formula  symmetry  method  vibrational Helmholtz energy A_vib at 50 K [meV per atom]  vibrational Helmholtz energy A_vib at 100 K [meV per atom]  vibrational Helmholtz energy A_vib at 200 K [meV per atom]  vibrational Helmholtz energy A_vib at 298 K [meV per atom]  vibrational Helmholtz energy A_vib at 600 K [meV per atom]  vibrational Helmholtz energy A_vib at 1000 K [meV per atom]
Y₂BaO₄  Fd3̄m, No. 227  DFT-r2SCAN  52  50  38  17  -84  -276
AlGaMgTe₂Se₂  P1, No. 1  r2SCAN+rVV10  31  26  4  -28  -170  -417
spiroffite (Mn₂Te₃O₈)  -  r2SCAN+U  60  57  45  25  -74  -262
WLaN₃  R3c, No. 161  DFT-r2SCAN  65  63  52  33  -62  -242